First-principles data

[vdW-DF-C09] WMo3S8 (Imm2, No. 44), biaxially strained by +2% in the (010) plane, cell otherwise fixed: directionally averaged hole effective mass (harmonic mean) = 0.634 m₀